DFT results

We ran rSCAN on Cs2Ag2HfSe4 (space group C222) and found that its conduction-band effective mass is 0.34 m_0.
When K2ZrH6 (space group P-62m) is calculated with PBEsol, the conduction-band effective mass is 1.54 m_0.
When hexagonal GaBNAs (space group P-6m2) is calculated with LDA (remark: doubtful: the gap is so narrow that the bands may be inverted), the conduction-band effective mass is 0.10 m_0.
We ran PBEsol on MgCd2S3 (space group P3m1) (+3.6% biaxial strain in the (0001) plane) and found that its conduction-band effective mass is 0.15 m_0.
When orthorhombic CsRbLi4P2 (space group Pmm2) is calculated with rVV10+SOC, the conduction-band effective mass is 0.26 m_0.
When monoclinic Sr2As2O2Se3 (space group C2/m) is calculated with AK13 (remark: doubtful), the conduction-band effective mass is 0.49 m_0.
We ran HSE06 on tetragonal CsLiZnTe2 (space group I-4m2) and found that its conduction-band effective mass is 0.20 m_0.
We ran WC on Ca2MgS3 (space group P-3m1) and found that its conduction-band effective mass is 0.44 m_0.
When hexagonal YSeF (space group P6_3mc) is calculated with r2SCAN, the conduction-band effective mass is 1.16 m_0.
When CaScLiS3 (space group C2/m) is calculated with r2SCAN, the conduction-band effective mass is 0.51 m_0.
We ran r2SCAN on K3LiO2 (space group Ibam) and found that its conduction-band effective mass is 0.44 m_0.
We ran LDA on tetragonal CaMg5N2Bi2 (space group I4/mmm) and found that its conduction-band effective mass is 0.08 m_0.
When rhombohedral Na2SiTeO6 (space group R3) is calculated with PBEsol, the conduction-band effective mass is 0.51 m_0.
When orthorhombic Y2ScInN4 (space group Pmmm) is calculated with WC, the conduction-band effective mass is 0.22 m_0.
We ran optB88-vdW on monoclinic WMo2S2Se4 (space group Cm) (remark: doubtful) and found that its conduction-band effective mass is 0.72 m_0.
When Na2Ag3Br5 (space group C2/m) is calculated with rev-vdW-DF2, the conduction-band effective mass is 0.24 m_0.
We ran LDA on monoclinic GaSeI (space group P2_1/m) and found that its conduction-band effective mass is 0.37 m_0.
When tetragonal RbK2ReO4 (space group I-4) is calculated with r2SCAN+rVV10 (remark: doubtful), the conduction-band effective mass is 3.14 m_0.
When BaRaZrSnO6 (space group F-43m) is calculated with LDA, the conduction-band effective mass is 0.46 m_0.
We ran HSE06 on monoclinic Ag2LiAsTe2Se2 (space group C2) and found that its conduction-band effective mass is 0.42 m_0.
We ran PBEsol on rhombohedral BaSrPBr (space group R3m) and found that its conduction-band effective mass is 0.59 m_0.
We ran LDA on Ra2SO (space group Imm2) and found that its conduction-band effective mass is 0.24 m_0.
When orthorhombic MgGa2S4 (space group Cmcm) is calculated with rMS-RPBEl, the conduction-band effective mass is 0.26 m_0.
We ran PBEsol on tetragonal ordered AlAs0.2Sb0.8 (space group I-4m2) and found that its conduction-band effective mass is 0.16 m_0.
We ran PBEsol on trigonal CsLiPdF6 (space group P312) and found that its conduction-band effective mass is 4.39 m_0.
When RbAuClF2 (space group C2/m) is calculated with r2SCAN (remark: doubtful), the conduction-band effective mass is 5.03 m_0.
When tetragonal GaAl2As2Sb (space group I-4m2) is calculated with PBEsol, the conduction-band effective mass is 0.07 m_0.
We ran r2SCAN+D3(BJ) on trigonal Cs2KYNb2O8 (space group P3m1) and found that its conduction-band effective mass is 0.96 m_0.
When orthorhombic GaAl4PAs4 (space group Imm2) is calculated with PBEsol (remark: doubtful), the conduction-band effective mass is 0.32 m_0.
When cubic LiTaRuPb (space group F-43m) is calculated with PBEsol, the conduction-band effective mass is 0.49 m_0.
When tetragonal CsKTeBr4I2 (space group I-4m2) is calculated with optPBE-vdW, the conduction-band effective mass is 0.36 m_0.
When rhombohedral SnPb4Se2Te3 (space group R3m) is calculated with PBEsol (remark: doubtful: the gap is so narrow that the bands may be inverted), the conduction-band effective mass is 0.11 m_0.